Computed values

Formula	Case	Method	Remark	Result
surface reaction cyclo[CCCH2CH2CHCHCH2CH2](ads) → cyclo[CCCH2CH2CCHCH2CH2](ads) + H(ads) on Ir(100)	-	harmonic transition-state theory on RPBE//rev-vdW-DF2	-	200 °C forward rate constant, log10(k/s⁻¹) 11.2; 300 °C forward rate constant, log10(k/s⁻¹) 11.5; 400 °C forward rate constant, log10(k/s⁻¹) 11.8; log10(k_rev/s⁻¹) at 300 °C, per site at unit coverages 6.7
the reaction RhCl(CO)* → RhCl* + CO* on Rh(211) precovered with 15.0 O per nm²	1.07 nm² cell	harmonic transition-state theory on rev-vdW-DF2	this method missed its lab check on clean surfaces' barriers; the surface itself rearranges; the layer rearranges into a higher form than its reference, and a lower one may exist; the search may have missed a lower arrangement of the layer	200 °C forward rate constant, log10(k/s⁻¹) -9.9; 300 °C forward rate constant, log10(k/s⁻¹) -5.6; 400 °C forward rate constant, log10(k/s⁻¹) -2.6
elementary step SiI3OC(CH3)(CHC(CH3)(O))(ads) → SiI2OC(CH3)(CHC(CH3)(O))(ads) + I(ads) on NiSi(010) with Ni/Si termination, indexed with axes b < a < c	-	harmonic transition-state theory on r2SCAN+rVV10//rev-vdW-DF2	the same calculation in rev-vdW-DF2 missed its lab check on barriers; a lower, chelated state may have been missed; the barrier may be too low, as DFT didn't follow the whole path; it probably has a faster way to split	200 °C forward rate constant, log10(k/s⁻¹) 9.2; 300 °C forward rate constant, log10(k/s⁻¹) 9.9; 400 °C forward rate constant, log10(k/s⁻¹) 10.3
the reaction Zr(CH3C(CH2)CH3)Br3* → ZrBr3* + CH3C(CH2)CH3* on Al-terminated D023-ZrAl3(110)	-	harmonic transition-state theory on r2SCAN+rVV10//rev-vdW-DF2	the same calculation in rev-vdW-DF2 missed its lab check on barriers; close to its periodic image, so may depend on the cell's size	200 °C forward rate constant, log10(k/s⁻¹) 0.5; 300 °C forward rate constant, log10(k/s⁻¹) 2.8; 400 °C forward rate constant, log10(k/s⁻¹) 4.4; log10(k_rev/s⁻¹) at 300 °C, per site at unit coverages 7.0
the reaction CH3NC(CH3)NCH* → CH3NC(CH3)N* + CH* on Al-terminated NiAl(100)	-	harmonic transition-state theory on rev-vdW-DF2	this method missed its lab check on barriers	200 °C forward rate constant, log10(k/s⁻¹) 6.4; 300 °C forward rate constant, log10(k/s⁻¹) 7.5; 400 °C forward rate constant, log10(k/s⁻¹) 8.3; log10(k_rev/s⁻¹) at 300 °C, per site at unit coverages -4.2
the reaction COOH* → CO2* + H* on Si-terminated HfSi(210) (axes b < c < a)	-	harmonic transition-state theory on RPBE//rev-vdW-DF2	-	200 °C forward rate constant, log10(k/s⁻¹) 8.9; 300 °C forward rate constant, log10(k/s⁻¹) 9.6; 400 °C forward rate constant, log10(k/s⁻¹) 10.1; log10(k_rev/s⁻¹) at 300 °C, per site at unit coverages 2.1
the reaction ScCl3* → ScCl2* + Cl* on Sc/Si-terminated ScSi(010) (axes c < a < b)	-	harmonic transition-state theory on rev-vdW-DF2	this method missed its lab check on barriers	200 °C forward rate constant, log10(k/s⁻¹) 4.4; 300 °C forward rate constant, log10(k/s⁻¹) 5.9; 400 °C forward rate constant, log10(k/s⁻¹) 6.9; log10(k_rev/s⁻¹) at 300 °C, per site at unit coverages 10.9; log10 of the reaction probability per gas-surface collision at 300 °C 0.0
step Si3H8* + Br* → SiH3SiH2SiH2* + HBr* on tetragonal MoSi2(110) terminated by Mo/Si	-	harmonic transition-state theory on RPBE//rev-vdW-DF2	an adsorbate has partly split	log10(kf/s⁻¹) at 200 °C, per site at unit coverages 0.8; log10(kf/s⁻¹) at 300 °C, per site at unit coverages 2.9; log10(kf/s⁻¹) at 400 °C, per site at unit coverages 4.5
surface dissociation step Al(CH3)F* + * → Al(CH3)* + F* on Al/Ru-terminated RuAl(110)	-	harmonic transition-state theory on r2SCAN+rVV10//rev-vdW-DF2	the same calculation in rev-vdW-DF2 missed its lab check on barriers; the slab's lower magnetic state isn't used	200 °C forward rate constant, log10(k/s⁻¹) 7.4; 300 °C forward rate constant, log10(k/s⁻¹) 8.6; 400 °C forward rate constant, log10(k/s⁻¹) 9.5; log10(k_rev/s⁻¹) at 300 °C, per site at unit coverages 13.1
the reaction TaCp2* + H* → Ta(Cp)* + CpH* on N-terminated ε-TaN(10-11)	-	harmonic transition-state theory on RPBE//rev-vdW-DF2	the barrier may be far too high, as the path may not begin at the reactant's lowest pose	log10(kf/s⁻¹) at 200 °C, per site at unit coverages -19.8; log10(kf/s⁻¹) at 300 °C, per site at unit coverages -13.8; log10(kf/s⁻¹) at 400 °C, per site at unit coverages -9.5; log10(k_rev/s⁻¹) at 300 °C, per site at unit coverages -12.5
decomposition of HCOOH* to CHOH* + O* on the (10-15) surface of ruthenium precovered with ethylbenzene at 1.8 molecules per square nanometer	1.69 nm² cell, PhEt: ethylbenzene	harmonic transition-state theory on optB88-vdW//rev-vdW-DF2	the same calculation in rev-vdW-DF2 missed its lab check on clean surfaces' barriers; an adsorbed state may be short-lived	200 °C forward rate constant, log10(k/s⁻¹) 4.8; 300 °C forward rate constant, log10(k/s⁻¹) 6.2; 400 °C forward rate constant, log10(k/s⁻¹) 7.1
the reaction Al(CH3CH(CH2)CH3)3* → Al(CH3CH(CH2)CH3)2* + CH3CH(CH2)CH3* on Al-terminated θ-CuAl2(001) precovered with 1.6 Me-amd per nm²	1.83 nm² cell, Me-amd: N,N'-dimethylacetamidinate	harmonic transition-state theory on rev-vdW-DF2	this method missed its lab check on clean surfaces' barriers; may be too fast, as any rise to the separated fragments isn't counted	200 °C forward rate constant, log10(k/s⁻¹) 9.5; 300 °C forward rate constant, log10(k/s⁻¹) 10.0; 400 °C forward rate constant, log10(k/s⁻¹) 10.3; log10 of the reactive sticking coefficient at 300 °C, neglecting site blocking by the layer 0.0
SiH4(ads) → SiH3(ads) + H(ads) on Si-terminated CoSi2(111) at a Cp precoverage of 2.7 nm⁻²	A = 1.49 nm²	harmonic transition-state theory on r2SCAN+rVV10//rev-vdW-DF2	the same calculation in rev-vdW-DF2 missed its lab check on clean surfaces' barriers; the barrier may be too high, as the path starts above the reactants' lowest state; the layer rearranges into a higher form than its reference, and a lower one may exist; the search may have missed a lower arrangement of the layer; the saddle is mainly another motion than the bond's breaking	200 °C forward rate constant, log10(k/s⁻¹) 2.0; 300 °C forward rate constant, log10(k/s⁻¹) 3.6; 400 °C forward rate constant, log10(k/s⁻¹) 4.7; log10(k_rev/s⁻¹) at 300 °C, per site at unit coverages -1.1; log10 of the reactive sticking coefficient at 300 °C, neglecting site blocking by the layer -8.3
reaction SiHCl3* → SiCl3* + H* on Si-terminated NiSi2(111) precovered with 5.2 CH2CHCH2 per nm²	A = 1.15 nm²	harmonic transition-state theory on RPBE//rev-vdW-DF2	the surface itself rearranges; the layer has a lower arrangement that the search missed; the search may have missed a lower arrangement of the layer; no saddle was found on the path; may be too fast, as any rise to the separated fragments isn't counted; the reactant is unbound in this method, so this means little	200 °C forward rate constant, log10(k/s⁻¹) -1.7; 300 °C forward rate constant, log10(k/s⁻¹) 1.0; 400 °C forward rate constant, log10(k/s⁻¹) 2.9
H loss from adsorbed Mo(NH3)(CO)4 to give Mo(NH2)(CO)4* and H* on β-Mo2N(001) with Mo/N termination	-	harmonic transition-state theory on rev-vdW-DF2	this method missed its lab check on barriers	200 °C forward rate constant, log10(k/s⁻¹) 1.9; 300 °C forward rate constant, log10(k/s⁻¹) 3.7; 400 °C forward rate constant, log10(k/s⁻¹) 5.0
the reaction CCHCHCHC* → CHCHCHC* + C* on Pt(111)	-	harmonic transition-state theory on r2SCAN+rVV10//rev-vdW-DF2	the same calculation in rev-vdW-DF2 missed its lab check on barriers; the barrier may be too low, as DFT didn't follow the whole path	200 °C forward rate constant, log10(k/s⁻¹) -2.9; 300 °C forward rate constant, log10(k/s⁻¹) -0.3; 400 °C forward rate constant, log10(k/s⁻¹) 1.6; log10(k_rev/s⁻¹) at 300 °C, per site at unit coverages 3.4
reaction MoCp(CO)2(NO)* → MoCp(CO)(NO)* + CO* on Mo(321) precovered with 10.8 NH per nm²	A = 1.67 nm²	harmonic transition-state theory on optB88-vdW//rev-vdW-DF2	the same calculation in rev-vdW-DF2 missed its lab check on clean surfaces' barriers; the surface itself rearranges; an adsorbed state may be short-lived; it may split as it lands; the saddle has no imaginary mode on a rigid slab; an earlier saddle may be higher; may be too fast, as any rise to the separated fragments isn't counted	200 °C forward rate constant, log10(k/s⁻¹) 7.9; 300 °C forward rate constant, log10(k/s⁻¹) 8.3; 400 °C forward rate constant, log10(k/s⁻¹) 8.6
surface reaction Al(CH3)2Cl_ad → Al(CH3)2_ad + Cl_ad on Al-terminated Al3Ti(110) in the presence of 15.0 coadsorbed F per nm²	A = 1.4 nm²	harmonic transition-state theory on r2SCAN+rVV10//rev-vdW-DF2	the same calculation in rev-vdW-DF2 missed its lab check on clean surfaces' barriers; the surface itself rearranges; the layer rearranges into a higher form than its reference, and a lower one may exist; the layer has a lower arrangement that the search missed; may include a further rebuilding of the surface; only an estimate, as no saddle converged; may be too fast, as any rise to the separated fragments isn't counted	200 °C forward rate constant, log10(k/s⁻¹) 12.4; 300 °C forward rate constant, log10(k/s⁻¹) 12.4; 400 °C forward rate constant, log10(k/s⁻¹) 12.4
the reaction Si2H6* → 2 SiH3* on Co/Si-terminated CoSi(100) precovered with 2.6 acac per nm²	1.56 nm² cell, acac: acetylacetonate	harmonic transition-state theory on r2SCAN+rVV10//rev-vdW-DF2	the same calculation in rev-vdW-DF2 missed its lab check on clean surfaces' barriers; the surface itself rearranges; the layer rearranges into a higher form than its reference, and a lower one may exist; it may split as it lands; the barrier may be too high, as the path starts above the reactants' lowest state; the slab's lower magnetic state isn't used	200 °C forward rate constant, log10(k/s⁻¹) -0.6; 300 °C forward rate constant, log10(k/s⁻¹) 1.8; 400 °C forward rate constant, log10(k/s⁻¹) 3.5
adsorbed CH3F → adsorbed CH3 + adsorbed F on η2-CuAl(001) with Al/Cu termination, lattice axes labelled so that b < c < a	-	harmonic transition-state theory on optB88-vdW//rev-vdW-DF2	the same calculation in rev-vdW-DF2 missed its lab check on barriers	200 °C forward rate constant, log10(k/s⁻¹) 10.4; 300 °C forward rate constant, log10(k/s⁻¹) 10.9; 400 °C forward rate constant, log10(k/s⁻¹) 11.2; log10(k_rev/s⁻¹) at 300 °C, per site at unit coverages -14.2; log10 of the reaction probability per gas-surface collision at 300 °C -0.8
CNH2* → NH2* + C* on Si-terminated Mo5Si3(110)	-	harmonic transition-state theory on r2SCAN+rVV10//rev-vdW-DF2	the same calculation in rev-vdW-DF2 missed its lab check on barriers	200 °C forward rate constant, log10(k/s⁻¹) -6.3; 300 °C forward rate constant, log10(k/s⁻¹) -3.0; 400 °C forward rate constant, log10(k/s⁻¹) -0.6; log10(k_rev/s⁻¹) at 300 °C, per site at unit coverages -2.9
decomposition of Al(C2H5)2(Cp)* into Al(C2H5)(Cp)* and C2H5* on Al/Co-terminated CoAl(110)	-	harmonic transition-state theory on rev-vdW-DF2	this method missed its lab check on barriers; an adsorbate's ring lies on the surface, and has nearly left its metal; the program warned about an electronic state	200 °C forward rate constant, log10(k/s⁻¹) 13.0; 300 °C forward rate constant, log10(k/s⁻¹) 13.0; 400 °C forward rate constant, log10(k/s⁻¹) 12.9; log10(k_rev/s⁻¹) at 300 °C, per site at unit coverages 9.1
reaction H2* + Br* → HBr* + H* on Si-terminated ZrSi2(021) (axes c < a < b)	-	harmonic transition-state theory on r2SCAN+rVV10//rev-vdW-DF2	the same calculation in rev-vdW-DF2 missed its lab check on barriers	log10(kf/s⁻¹) at 200 °C, per site at unit coverages -1.5; log10(kf/s⁻¹) at 300 °C, per site at unit coverages 1.0; log10(kf/s⁻¹) at 400 °C, per site at unit coverages 2.7; log10(k_rev/s⁻¹) at 300 °C, per site at unit coverages 9.9
reaction ScCp2Cl* → ScCpCl* + (Cp)* on Al/Sc-terminated Al3Sc(111) precovered with 15.3 Al per nm²	A = 2.03 nm²	harmonic transition-state theory on RPBE//rev-vdW-DF2	the surface itself rearranges; the layer rearranges into a higher form than its reference, and a lower one may exist; only an estimate, as no saddle converged; may be too fast, as any rise to the separated fragments isn't counted; DFT didn't follow the whole path	200 °C forward rate constant, log10(k/s⁻¹) -1.2; 300 °C forward rate constant, log10(k/s⁻¹) 1.3; 400 °C forward rate constant, log10(k/s⁻¹) 3.0; log10 of the reaction probability per gas-surface collision at 300 °C -12.5
decomposition of WBr5* to WBr4* + Br* over silicon-terminated tetragonal WSi2(112) with preadsorbed hydrogen (7.2 atoms/nm²)	A = 1.24 nm²	harmonic transition-state theory on RPBE//rev-vdW-DF2	the layer rearranges into a higher form than its reference, and a lower one may exist; may be too fast, as any rise to the separated fragments isn't counted; the reactant is unbound in this method, so this means little	200 °C forward rate constant, log10(k/s⁻¹) 13.0; 300 °C forward rate constant, log10(k/s⁻¹) 13.0; 400 °C forward rate constant, log10(k/s⁻¹) 12.9